hexagonal BaTiO3 [P63/mmc]
functional: DFT-r2SCAN
heat of formation: -3.41 eV/atom
experiment: BaTiO3 (P4mm): formation enthalpy -1653 kJ/mol (298 K)

YAl3C3 [P63/mmc]
functional: DFT-r2SCAN
mass per unit volume: 3.91 g/cm³
ΔE vs. competing phases: -79 meV/atom
cohesive energy: 5.82 eV/atom

Mg2ZrO4 [C2/m]
functional: DFT-r2SCAN
atomic volume: 12.9 Å³/atom

Hg2ZnBeTe4 [I-42m], face: (0 0 1)
functional: DFT-r2SCAN
area-averaged γ of the equilibrium crystal shape (ECS): 0.23 J m-2
percentage of total facet area from the dominant form in the equilibrium morphology: 69 %
Wulff shape flatness: 1.1
equilibrium crystal shape (ECS) elongation: 1
Wadell sphericity of the Wulff polyhedron: 0.91
formation energy of a 5 nm nanoparticle: -0.275 eV/atom